Calculated properties

| compound | symmetry | system | functional | remark | result |
|---|---|---|---|---|---|
| HZO | Pc | W–Al defect pair (W_Hf–Al_Zr), polar orthorhombic phase, Hf and Zr in alternate (001) planes, charge -1, spin 1, about C1 symmetry, nucleus: Zr with 7 O at 2.04 to 2.28 Å, 3.46 Å from the atom with the most spin | PBEsol on HSE06 geometries | not checked against measurements | quadrupolar coupling constant of ⁹¹Zr 22.0 MHz |
| monoclinic zirconia | P21/c | vacancy–Mg defect pair (V_O–Mg_Zr), charge +1, spin 1/2, on the O site with 3 Zr at a mean 2.09 Å, about C1 symmetry, nucleus: Zr with 7 O at 2.05 to 2.31 Å, 2.31 Å from the atom with the most spin | PBEsol on HSE06 geometries | this charge is never the stable one | quadrupolar coupling constant of ⁹¹Zr -29.7 MHz; net spin within the atom's Voronoi cell -0.009 electrons |